{"formula": "anatase-phase TiO2 in which 1 Gd and 1 Ta replace Ti atoms in a cell of 8 formula units", "case": "minimum-energy configuration among those examined, symmetry P1, at zero applied stress, ideal anatase axes ordered a ≤ b", "xc": "r2SCAN+rVV10", "remark": "not checked against measurements; the cell is polar, so this may be a frozen ferroelectric's response; includes local shifts around the defects", "ionic polarization P_ion (nominal charges) [μC cm⁻²]": 5.4}
{"formula": "anatase TiO2 with 1 In for Ti and 1 V for Ti in 8 formula units", "case": "lowest arrangement found, stress-free, space group Cmm2, the ideal anatase cell's axes a ≤ b", "xc": "r2SCAN+rVV10", "remark": "not checked against measurements; the cell is polar, so this may be a frozen ferroelectric's response; includes local shifts around the defects", "ionic polarization P_ion (nominal charges) [μC cm⁻²]": 8.8}
{"formula": "rutile TiO2 with 1 Y for Ti and 1 Sb for Ti in 8 formula units", "case": "lowest arrangement found, stress-free, space group C2, the ideal rutile cell's axes a ≤ b", "xc": "LDA", "remark": "not checked against measurements; functionals disagree on whether it's polar; the cell is polar, so this may be a frozen ferroelectric's response; undoped rutile TiO2 comes out much too soft; includes local shifts around the defects", "ionic polarization P_ion (nominal charges) [μC cm⁻²]": 4.7}
{"formula": "perovskite-type SrTiO3 in which barium replaces 7 of the strontium atoms in 8 formula units", "case": "one quasirandom cell at its zero-stress lattice parameters, R3m space group, pseudocubic axes ordered a ≤ b ≤ c", "xc": "PBEsol", "remark": "not checked against measurements; the cell is polar, so this may be a frozen ferroelectric's response; omits the quantum motion that keeps real SrTiO3 non-polar; includes local shifts around the defects", "ionic polarization P_ion (nominal charges) [μC cm⁻²]": 21.9}
{"formula": "perovskite-type BaTiO3 in which hafnium replaces 3 of the titanium atoms in 8 formula units", "case": "solid solution modeled by a single SQS, zero applied stress, Cm space group, a ≤ b ≤ c in pseudocubic notation", "xc": "PBEsol", "remark": "not checked against measurements; the cell is polar, so this may be a frozen ferroelectric's response; includes local shifts around the defects", "ionic polarization P_ion (nominal charges) [μC cm⁻²]": 16.9}
{"formula": "perovskite-type SrTiO3 in which zirconium replaces 1 of the titanium atoms in 8 formula units", "case": "stress-free, space group R3, pseudocubic axes a ≤ b ≤ c", "xc": "LDA", "remark": "not checked against measurements; the cell is polar, so this may be a frozen ferroelectric's response; omits the quantum motion that keeps real SrTiO3 non-polar; includes local shifts around the defects", "ionic polarization P_ion (nominal charges) [μC cm⁻²]": 13.9}
{"formula": "periodic stack of TiO2 and SnO2 (100) layers sharing one rutile lattice", "case": "2 and 1 cation planes in turn, stress-free, space group Pnn2, the ideal rutile cell's axes", "xc": "r2SCAN+rVV10", "remark": "not checked against measurements; the rutile cell can't hold a distortion that may lower it; functionals disagree on how polar it is; the cell is polar, so this may be a frozen ferroelectric's response; undoped rutile TiO2 comes out much too soft", "ionic polarization P_ion (nominal charges) [μC cm⁻²]": 10.5}
{"formula": "perovskite-type SrTiO3 in which tin replaces 5 of the titanium atoms in 8 formula units", "case": "single stress-free SQS cell, P1, axes apc ≤ bpc ≤ cpc", "xc": "r2SCAN+rVV10", "remark": "not checked against measurements; the cell is polar, so this may be a frozen ferroelectric's response; its symmetry isn't settled; omits the quantum motion that keeps real SrTiO3 non-polar; includes local shifts around the defects", "ionic polarization P_ion (nominal charges) [μC cm⁻²]": 5.3}
{"formula": "perovskite-type CaTiO3 in which lanthanum replaces 2 of the calcium atoms and aluminum replaces 2 of the titanium atoms in 8 formula units", "case": "single stress-free SQS cell, P1, axes apc ≤ bpc ≤ cpc", "xc": "LDA", "remark": "not checked against measurements; the perovskite cell's tilts and polarity may come from its cation order; the cell is polar, so this may be a frozen ferroelectric's response; includes local shifts around the defects", "ionic polarization P_ion (nominal charges) [μC cm⁻²]": 4.1}
{"formula": "CaTiO3 with the perovskite structure", "case": "(111) film at +2% biaxial strain, space group Pc, pseudocubic axes a ≤ b ≤ c", "xc": "LDA", "remark": "not checked against measurements; the cell is polar, so this may be a frozen ferroelectric's response", "ionic polarization P_ion (nominal charges) [μC cm⁻²]": 7.5}
{"formula": "perovskite-type SrTiO3 in which barium replaces 4 of the strontium atoms in 8 formula units", "case": "one quasi-random cell, (001) film clamped to the lattice of LaNiO3, space group P42mc, pseudocubic axes a ≤ b", "xc": "r2SCAN+rVV10", "remark": "not checked against measurements; functionals give different forms of the perovskite cell; for one orientation of the dopants; the cell is polar, so this may be a frozen ferroelectric's response; omits the quantum motion that keeps real SrTiO3 non-polar; includes local shifts around the defects", "ionic polarization P_ion (nominal charges) [μC cm⁻²]": 42.2}
{"formula": "TiO2 (rutile phase, 8-f.u. supercell, 5 Ti replaced with Hf)", "case": "Imm2, one SQS realization at zero stress, a ≤ b in the ideal rutile setting", "xc": "LDA", "remark": "not checked against measurements; the cell is polar, so this may be a frozen ferroelectric's response; undoped rutile TiO2 comes out much too soft; includes local shifts around the defects", "ionic polarization P_ion (nominal charges) [μC cm⁻²]": 8.9}
{"formula": "Al-doped rutile TiO2 with 1 Al replacing Ti and 1 interstitial H per 16 formula units", "case": "lowest-energy arrangement identified, zero stress, space group P1, ideal rutile cell setting with a ≤ b", "xc": "PBEsol", "remark": "not checked against measurements; the rutile cell can't hold a distortion that may lower it; the cell is polar, so this may be a frozen ferroelectric's response; undoped rutile TiO2 comes out much too soft; includes local shifts around the defects", "ionic polarization P_ion (nominal charges) [μC cm⁻²]": 6.6}
{"formula": "SrTiO3 with the perovskite structure", "case": "(001) film clamped to the lattice of SrNbO3, space group Ima2, pseudocubic axes a ≤ b", "xc": "LDA", "remark": "not checked against measurements; the cell is polar, so this may be a frozen ferroelectric's response; omits the quantum motion that keeps real SrTiO3 non-polar", "ionic polarization P_ion (nominal charges) [μC cm⁻²]": 30.3}
{"formula": "TiO2 (rutile phase, 8-f.u. supercell, 1 Ti replaced with Si)", "case": "pseudomorphic (110) layer on SnO2, SG P1, ideal rutile axes a ≤ b", "xc": "PBEsol", "remark": "not checked against measurements; for one orientation of the dopants; the cell is polar, so this may be a frozen ferroelectric's response; undoped rutile TiO2 comes out much too soft; includes local shifts around the defects", "ionic polarization P_ion (nominal charges) [μC cm⁻²]": 14.0}
{"formula": "BaTiO3 with the perovskite structure", "case": "(001) layer biaxially strained by -3%, P4mm space group, pseudocubic a axis no longer than b", "xc": "PBEsol", "remark": "not checked against measurements; the cell is polar, so this may be a frozen ferroelectric's response", "ionic polarization P_ion (nominal charges) [μC cm⁻²]": 31.7}
{"formula": "Ruddlesden-Popper Sr3Ti2O7 with 2 La for Sr and 2 Na for Sr in 2 formula units", "case": "lowest arrangement found, stress-free, space group Cc, the ideal Ruddlesden-Popper cell's axes a ≤ b", "xc": "PBEsol", "remark": "not checked against measurements; the cell is polar, so this may be a frozen ferroelectric's response; includes local shifts around the defects", "ionic polarization P_ion (nominal charges) [μC cm⁻²]": 11.9}
{"formula": "Ga-substituted BaTiO3 perovskite (2 Ga replacing Ti, 1 O vacancy, 8-f.u. cell)", "case": "most favorable arrangement found, cell and ions relaxed, space group P4mm, referred to pseudo-cubic axes a ≤ b ≤ c", "xc": "r2SCAN+rVV10", "remark": "not checked against measurements; the cell is polar, so this may be a frozen ferroelectric's response; includes local shifts around the defects", "ionic polarization P_ion (nominal charges) [μC cm⁻²]": 16.7}
{"formula": "Sc/Cl co-substituted rutile TiO2 (1 Ti-site Sc and 1 O-site Cl per 8 f.u.)", "case": "lowest-energy arrangement identified, zero stress, space group Cm (No. 8), axes of the ideal rutile cell with a ≤ b", "xc": "LDA", "remark": "not checked against measurements; the cell is polar, so this may be a frozen ferroelectric's response; undoped rutile TiO2 comes out much too soft; includes local shifts around the defects", "ionic polarization P_ion (nominal charges) [μC cm⁻²]": 14.3}
{"formula": "In/Ta-substituted SrTiO3 in the perovskite structure (1 Ti-site In and 1 Ti-site Ta per 4 f.u.)", "case": "lowest-energy configuration found, zero stress, space group P1, pseudocubic axes with a ≤ b ≤ c", "xc": "LDA", "remark": "not checked against measurements; the cell is polar, so this may be a frozen ferroelectric's response; omits the quantum motion that keeps real SrTiO3 non-polar; includes local shifts around the defects", "ionic polarization P_ion (nominal charges) [μC cm⁻²]": 6.7}
{"formula": "(Be, Ta) co-doped rutile TiO2 with 1 Be and 2 Ta on Ti sites in 16 formula units", "case": "lowest-energy arrangement identified, zero stress, space group Cm (No. 8), axes of the ideal rutile cell with a ≤ b", "xc": "r2SCAN+rVV10", "remark": "not checked against measurements; the rutile cell is partly reconstructed; the rutile cell can't hold a distortion that may lower it; the cell is polar, so this may be a frozen ferroelectric's response; undoped rutile TiO2 comes out much too soft; includes local shifts around the defects", "ionic polarization P_ion (nominal charges) [μC cm⁻²]": 14.0}
{"formula": "perovskite-type SrTiO3 in which sodium replaces 1 of the strontium atoms and fluorine replaces 1 of the oxygen atoms in 8 formula units", "case": "lowest-energy config. found, stress = 0, SG Cm, pseudocubic a ≤ b ≤ c", "xc": "r2SCAN+rVV10", "remark": "not checked against measurements; the cell is polar, so this may be a frozen ferroelectric's response; omits the quantum motion that keeps real SrTiO3 non-polar; includes local shifts around the defects", "ionic polarization P_ion (nominal charges) [μC cm⁻²]": 12.9}
{"formula": "anatase-phase TiO2 with 1 Ti replaced by Al and 1 O replaced by Cl in a cell of 16 formula units", "case": "minimum-energy configuration among those examined, symmetry P1, at zero applied stress, ideal anatase axes ordered a ≤ b", "xc": "r2SCAN+rVV10", "remark": "not checked against measurements; the cell is polar, so this may be a frozen ferroelectric's response; includes local shifts around the defects", "ionic polarization P_ion (nominal charges) [μC cm⁻²]": 4.5}
{"formula": "rutile-phase TiO2 containing 2 La in place of Ti and 1 vacant O site per 12 formula units", "case": "lowest-energy arrangement identified, zero stress, space group P1, ideal rutile cell setting with a ≤ b", "xc": "LDA", "remark": "not checked against measurements; the rutile cell is probably only metastable; the rutile cell is partly reconstructed; the rutile cell can't hold a distortion that may lower it; an anion lies between two sites, so this means little; the cell is polar, so this may be a frozen ferroelectric's response; undoped rutile TiO2 comes out much too soft; includes local shifts around the defects", "ionic polarization P_ion (nominal charges) [μC cm⁻²]": 32.5}